DFT results

Compound; Space group; Case; Theory; Remark; Result
Sn2CsBr5; I4/mcm; uniaxial [110] strain of +3%; r²SCAN; doubtful; hole mass (harmonic mean over directions) 1.985 m_e
NaInHfF6; P312; +3% biaxial strain in the (10-10) plane, other dimensions held; r²SCAN; -; "hole mass (harmonic mean over directions) 1.862 m_e; energy relative to the unstrained cell 2.992 meV/atom; mean in-plane stress, positive in tension 1.319 GPa"
Sc2GeSe4; Fd-3m; -; mBJ; -; hole mass (harmonic mean over directions) 0.466 m_e
Al2Te3; Imm2; -; WC; -; hole mass (harmonic mean over directions) 0.685 m_e
SrPb4Te5; R-3m; +1.6% biaxial strain parallel to (0001); r²SCAN; -; "hole mass (harmonic mean over directions) 0.206 m_e; energy relative to the unstrained cell 3.233 meV/atom; mean in-plane stress, positive in tension 0.911 GPa"
SrO2; I4/mmm; at a pressure of 9 GPa; MVS; -; hole mass (harmonic mean over directions) 2.234 m_e
Pb2CdSnSe4; P3m1; -; GGA-PBEsol; -; hole mass (harmonic mean over directions) 0.504 m_e
Al3Ga4P3As4; Imm2; -; TM; -; hole mass (harmonic mean over directions) 0.252 m_e
In2S3; R-3c; +1% uniaxial strain along [11-20], other dimensions held; GGA-PBEsol; -; "hole mass (harmonic mean over directions) 0.670 m_e; energy relative to the unstrained cell 0.792 meV/atom; uniaxial stress, positive in tension 1.229 GPa"
r-BN; R3m; at 1.5 GPa; rVV10; doubtful; hole mass (harmonic mean over directions) 0.927 m_e
B2 CsBr; -; -2.4% biaxial strain in (110), no Poisson relaxation; EV93; doubtful; hole mass (harmonic mean over directions) 1.418 m_e
Zn5MgSiO8; Immm; -; GGA-PBEsol; -; "hole mass (harmonic mean over directions) 0.873 m_e; median energy of the optical transitions 8.968 eV"